Computed values

Calculations on Ba4Ga2Al3 in C2/m with r²SCAN yield a calculated bandgap energy of 0.00 eV.

Calculations on orthorhombic ZrNb$_2$Sn in Cmcm, #63 with r²SCAN yield a mean net atomic charge of Zr from Bader analysis of 1.25 e, a mean net atomic charge of Nb from Bader analysis of 0.17 e and a mean net atomic charge of Sn from Bader analysis of -1.59 e.